{"formula": "SiC (silicon carbide)", "sg": "P6̄m2", "xc": "PET-OMAD-S (machine-learned potential)", "ΔE relative to R3m [meV atom⁻¹]": 1298}